DFT results

t-Hf$_{0.25}$Zr$_{0.75}$O$_2$ (space group P42/nmc) with uncompensated vacancies on 3.12% of the O sublattice, stress-free, one quasi-random Zr24Hf8O62 cell by r2SCAN+rVV10 (remark: not checked against measurements) => smallest pseudocubic lattice constant 5.068 Å, median of the three pseudocubic lattice parameters 5.068 Å, longest pseudocubic axis 5.185 Å
polar orthorhombic (Pca21) ZrO2 with Ti on 6.25% of the cation sites, clamped to the polar phase's (001) plane at -3% biaxial strain, in its own lowest orientation, one quasi-random Zr30Ti2O64 cell by DFT-PBEsol (remark: not checked against measurements) => smallest pseudocubic lattice constant 4.879 Å, median of the three pseudocubic lattice parameters 5.091 Å, longest pseudocubic axis 5.300 Å
Mo-doped monoclinic HfO$_2$ (P21/c) with 6.25% of cation sites doped and charge-compensating cation vacancies on 3.12% of cation sites, stress-free, one quasi-random Hf29Mo2O64 cell by DFT (LDA) (remark: not checked against measurements) => smallest pseudocubic lattice constant 5.040 Å, median of the three pseudocubic lattice parameters 5.134 Å, longest pseudocubic axis 5.186 Å
antipolar Pbca-HfO$_2$ with 6.25% of the host cations replaced by aluminum and 1.56% of the oxygen sites left vacant to compensate, clamped to the polar phase's (001) plane at +2% biaxial strain, in its own lowest orientation, one quasi-random Hf30Al2O63 cell by DFT (LDA) (remark: not checked against measurements) => smallest pseudocubic lattice constant 4.856 Å, median of the three pseudocubic lattice parameters 5.058 Å, longest pseudocubic axis 5.270 Å
monoclinic HfO$_2$ (P21/c) in which yttrium takes 6.25% of the metal sites by successively filling neighboring metal planes normal to the polar phase's c axis and is compensated by vacancies at 1.56% of the oxygen positions, stress-free, Hf30Y2O63 cell by DFT-HSE06 (remark: not checked against measurements) => smallest pseudocubic lattice constant 5.153 Å, median of the three pseudocubic lattice parameters 5.186 Å, longest pseudocubic axis 5.318 Å
Yb-doped m-Hf$_{0.5}$Zr$_{0.5}$O$_2$ (P21/c), 18.8 cat% Yb, with 4.69% compensating O vacancies, stress-free, one quasi-random Hf13Zr13Yb6O61 cell by DFT-r2SCAN (remark: not checked against measurements; the monoclinic phase is strongly distorted) => smallest pseudocubic lattice constant 5.194 Å, median of the three pseudocubic lattice parameters 5.200 Å, longest pseudocubic axis 5.339 Å
La:HfO$_2$, monoclinic P21/c, with La on 6.25% of cation sites, compensating V_O on 1.56% and uncompensated V_O on 3.12% of O sites, stress-free, one quasi-random Hf30La2O61 cell by DFT-r2SCAN (remark: not checked against measurements) => smallest pseudocubic lattice constant 5.120 Å, median of the three pseudocubic lattice parameters 5.213 Å, longest pseudocubic axis 5.292 Å
Ba/Mo co-substituted HfO$_2$ (monoclinic, P21/c) with cation fractions of 6.25% and 6.25%, respectively, stress-free, one quasi-random Hf28Ba2Mo2O64 cell by DFT-r2SCAN (remark: not checked against measurements) => smallest pseudocubic lattice constant 5.158 Å, median of the three pseudocubic lattice parameters 5.190 Å, longest pseudocubic axis 5.433 Å
HfO$_2$ in the tetragonal P42/nmc structure with Mn replacing 9.38% of the cations, charge-balanced by vacancies on 4.69% of the O sites, stress-free, one quasi-random Hf29Mn3O61 cell by DFT-r2SCAN (remark: not checked against measurements; the tetragonal cell is distorted, and is tetragonal only on average) => smallest pseudocubic lattice constant 5.083 Å, median of the three pseudocubic lattice parameters 5.092 Å, longest pseudocubic axis 5.092 Å
antipolar orthorhombic (Pbca) ZrO2 with Ge on 9.38% of the cation sites, stress-free, one quasi-random Zr29Ge3O64 cell by DFT-r2SCAN (remark: not checked against measurements) => smallest pseudocubic lattice constant 5.026 Å, median of the three pseudocubic lattice parameters 5.087 Å, longest pseudocubic axis 5.235 Å
Sr-doped m-ZrO$_2$ (P21/c), 3.12 cat% Sr, with 1.56% compensating O vacancies, clamped to the polar phase's (001) plane at -3% biaxial strain, in its own lowest orientation, one quasi-random Zr31SrO63 cell by DFT-r2SCAN (remark: not checked against measurements) => smallest pseudocubic lattice constant 4.925 Å, median of the three pseudocubic lattice parameters 5.138 Å, longest pseudocubic axis 5.453 Å
Sc/Ta co-substituted ZrO$_2$ (monoclinic, P21/c) with cation fractions of 6.25% and 6.25%, respectively, stress-free, one quasi-random Zr28Sc2Ta2O64 cell by DFT-r2SCAN (remark: not checked against measurements) => smallest pseudocubic lattice constant 5.137 Å, median of the three pseudocubic lattice parameters 5.208 Å, longest pseudocubic axis 5.316 Å
monoclinic (P21/c) HfO2 with Si on 6.25% of the cation sites, clamped to the polar phase's (111) plane at -2% biaxial strain, in its own lowest orientation, one quasi-random Hf30Si2O64 cell by DFT-PBEsol (remark: not checked against measurements; the monoclinic phase is strongly distorted) => smallest pseudocubic lattice constant 4.993 Å, median of the three pseudocubic lattice parameters 5.125 Å, longest pseudocubic axis 5.343 Å
HfO$_2$ in the tetragonal P42/nmc structure with Eu replacing 6.25% of the cations, charge-balanced by vacancies on 1.56% of the O sites, stress-free, one quasi-random Hf30Eu2O63 cell by DFT-PBEsol (remark: not checked against measurements; the tetragonal cell is distorted, and is tetragonal only on average) => smallest pseudocubic lattice constant 5.086 Å, median of the three pseudocubic lattice parameters 5.092 Å, longest pseudocubic axis 5.147 Å
Y-substituted polar orthorhombic Hf$_{0.5}$Zr$_{0.5}$O$_2$ with Y on 6.25% of cation sites and 1.56% of the O sites vacant to compensate it, clamped to the polar phase's (001) plane at -3% biaxial strain, in its own lowest orientation, one quasi-random Hf15Zr15Y2O63 cell by DFT-PBEsol (remark: not checked against measurements) => smallest pseudocubic lattice constant 4.898 Å, median of the three pseudocubic lattice parameters 5.096 Å, longest pseudocubic axis 5.316 Å
non-polar orthorhombic (Pbcn) HfO$_2$ with Ta on 12.5% of the cation sites and charge-compensating vacancies on 3.12% of the cation sites, stress-free, one quasi-random Hf27Ta4O64 cell by DFT-PBEsol (remark: not checked against measurements) => smallest pseudocubic lattice constant 4.876 Å, median of the three pseudocubic lattice parameters 5.194 Å, longest pseudocubic axis 5.722 Å
Hf$_{0.5}$Zr$_{0.5}$O$_2$ in the tetragonal P42/nmc structure with Cr replacing 6.25% of the cations, charge-balanced by vacancies on 1.56% of the O sites, stress-free, one quasi-random Hf15Zr15Cr2O63 cell by r2SCAN+rVV10 (remark: not checked against measurements; the tetragonal cell is distorted, and is tetragonal only on average) => smallest pseudocubic lattice constant 5.063 Å, median of the three pseudocubic lattice parameters 5.080 Å, longest pseudocubic axis 5.192 Å
Sc-doped m-HfO$_2$ (P21/c), 6.25 cat% Sc, with 1.56% compensating O vacancies, clamped to the polar phase's (001) plane at +3% biaxial strain, in its own lowest orientation, one quasi-random Hf30Sc2O63 cell by DFT (LDA) (remark: not checked against measurements) => smallest pseudocubic lattice constant 5.033 Å, median of the three pseudocubic lattice parameters 5.126 Å, longest pseudocubic axis 5.329 Å
ZrO$_2$ in the tetragonal P42/nmc structure with Ga replacing 12.5% of the cations, charge-balanced by vacancies on 3.12% of the O sites, clamped to the polar phase's (111) plane at -2% biaxial strain, in its own lowest orientation, one quasi-random Zr28Ga4O62 cell by r2SCAN+rVV10 (remark: not checked against measurements; the tetragonal cell is distorted, and is tetragonal only on average) => smallest pseudocubic lattice constant 5.053 Å, median of the three pseudocubic lattice parameters 5.091 Å, longest pseudocubic axis 5.150 Å
polar orthorhombic (Pca21) ZrO$_2$ with Ge on 6.25% of the cation sites, clamped to the polar phase's (001) plane at +2% biaxial strain, in its own lowest orientation, one quasi-random Zr30Ge2O64 cell by DFT (LDA) (remark: not checked against measurements) => smallest pseudocubic lattice constant 4.933 Å, median of the three pseudocubic lattice parameters 5.098 Å, longest pseudocubic axis 5.333 Å
Sc-doped m-Hf$_{0.5}$Zr$_{0.5}$O$_2$ (P21/c), 6.25 cat% Sc, with 1.56% compensating O vacancies, clamped to the polar phase's (111) plane at 0% biaxial strain, in its own lowest orientation, one quasi-random Hf15Zr15Sc2O63 cell by DFT-r2SCAN (remark: not checked against measurements; the monoclinic phase is strongly distorted) => smallest pseudocubic lattice constant 5.081 Å, median of the three pseudocubic lattice parameters 5.190 Å, longest pseudocubic axis 5.403 Å
tetragonal (P42/nmc) ZrO2 with V on 12.5% of the cation sites and compensating vacancies on 3.12% of the cation sites, stress-free, one quasi-random Zr27V4O64 cell by DFT (LDA) (remark: not checked against measurements; the tetragonal cell is distorted, and is tetragonal only on average) => smallest pseudocubic lattice constant 5.019 Å, median of the three pseudocubic lattice parameters 5.021 Å, longest pseudocubic axis 5.180 Å
Sr-doped m-Hf$_{0.5}$Zr$_{0.5}$O$_2$ (P21/c), 6.25 cat% Sr, with 3.12% compensating O vacancies, stress-free, one quasi-random Hf15Zr15Sr2O62 cell by r2SCAN+rVV10 (remark: not checked against measurements) => smallest pseudocubic lattice constant 5.113 Å, median of the three pseudocubic lattice parameters 5.244 Å, longest pseudocubic axis 5.288 Å
La-doped m-HfO$_2$ (P21/c), 12.5 cat% La, with 3.12% compensating O vacancies, clamped to the polar phase's (001) plane at 0% biaxial strain, in its own lowest orientation, one quasi-random Hf28La4O62 cell by DFT-PBEsol (remark: not checked against measurements) => smallest pseudocubic lattice constant 5.091 Å, median of the three pseudocubic lattice parameters 5.261 Å, longest pseudocubic axis 5.336 Å
tetragonal (P42/nmc) Hf0.5Zr0.5O2 with Ba on 3.12% of the cation sites and compensating vacancies on 1.56% of the O sites, clamped to the polar phase's (001) plane at +1% biaxial strain, in its own lowest orientation, one quasi-random Zr16Hf15BaO63 cell by DFT (LDA) (remark: not checked against measurements; the tetragonal cell is distorted, and is tetragonal only on average) => smallest pseudocubic lattice constant 5.043 Å, median of the three pseudocubic lattice parameters 5.049 Å, longest pseudocubic axis 5.269 Å
Ge-substituted Pbca Hf$_{0.5}$Zr$_{0.5}$O$_2$ (antipolar orthorhombic), Ge/(all cations) = 6.25%, clamped to the polar phase's (111) plane at +2% biaxial strain, in its own lowest orientation, one quasi-random Hf15Zr15Ge2O64 cell by r2SCAN+rVV10 (remark: not checked against measurements) => smallest pseudocubic lattice constant 5.058 Å, median of the three pseudocubic lattice parameters 5.079 Å, longest pseudocubic axis 5.273 Å
titanium-doped HfO$_2$, orthorhombic, space group Pbcn (No. 60), 9.38% cation-site doping, stress-free, one quasi-random Hf29Ti3O64 cell by DFT (LDA) (remark: not checked against measurements) => smallest pseudocubic lattice constant 4.854 Å, median of the three pseudocubic lattice parameters 5.113 Å, longest pseudocubic axis 5.615 Å
polar orthorhombic (Pca21) Hf0.5Zr0.5O2 with Ti on 6.25% of the cation sites, clamped to the polar phase's (111) plane at +1% biaxial strain, in its own lowest orientation, one quasi-random Hf15Zr15Ti2O64 cell by DFT (LDA) (remark: not checked against measurements) => smallest pseudocubic lattice constant 4.994 Å, median of the three pseudocubic lattice parameters 5.012 Å, longest pseudocubic axis 5.212 Å
ZrO$_2$ in the tetragonal P42/nmc structure with Mg replacing 6.25% of the cations, charge-balanced by vacancies on 3.12% of the O sites, clamped to the polar phase's (111) plane at +2% biaxial strain, in its own lowest orientation, one quasi-random Zr30Mg2O62 cell by DFT-PBEsol (remark: not checked against measurements; the tetragonal cell is distorted, and is tetragonal only on average) => smallest pseudocubic lattice constant 5.101 Å, median of the three pseudocubic lattice parameters 5.107 Å, longest pseudocubic axis 5.192 Å
antipolar orthorhombic (Pbca) HfO2 with Al on 12.5% of the cation sites and compensating vacancies on 3.12% of the O sites, with the dopants filling adjacent cation planes in turn, normal to the polar phase's a axis, stress-free, Hf28Al4O62 cell by DFT-PBEsol (remark: not checked against measurements) => smallest pseudocubic lattice constant 4.976 Å, median of the three pseudocubic lattice parameters 4.996 Å, longest pseudocubic axis 5.176 Å
HfO$_2$ in the monoclinic P21/c phase, La substituting on 6.25% of cation sites and F on 3.12% of anion sites, stress-free, one quasi-random Hf30La2O62F2 cell by DFT-HSE06 (remark: not checked against measurements) => smallest pseudocubic lattice constant 5.185 Å, median of the three pseudocubic lattice parameters 5.198 Å, longest pseudocubic axis 5.353 Å
HfO$_2$ in the tetragonal P42/nmc structure with Ca replacing 6.25% of the cations, charge-balanced by vacancies on 3.12% of the O sites, stress-free, one quasi-random Hf30Ca2O62 cell by DFT-HSE06 (remark: not checked against measurements; the tetragonal cell is distorted, and is tetragonal only on average) => smallest pseudocubic lattice constant 5.100 Å, median of the three pseudocubic lattice parameters 5.103 Å, longest pseudocubic axis 5.148 Å